DFT results

[r²SCAN on HSE06 geometries] monoclinic ZrO2 [P21/c], Co on Zr's site, charge 0, spin 5/2, about C1 symmetry, nucleus: Zr with 7 O at 2.05 to 2.26 Å, 3.8 Å from the atom with the most spin (remark: hardly checked against measurements for such a metal; the isotropic part is numerically unsure by about 3 MHz; the isotropic part lacks core polarization; in a test radical the isotropic part was over 25% off the all-electron value): isotropic ⁹¹Zr HFCC = -3.89 MHz